Q: What does HSE06 + SOC give for Cd2Zn2Te3Se (C2)?
A: The undoped conductivity over relaxation time (900 K) is 0.00026 ×10¹⁸ per Ω m s.

Task: estimate the r2SCAN+U result for alpha-Fe2SiO4 (300 K).
Answer: median free path (heat carriers) 15 nm, median speed (heat carriers) 3.3 km/s and median lifetime (heat carriers) 4.4 ps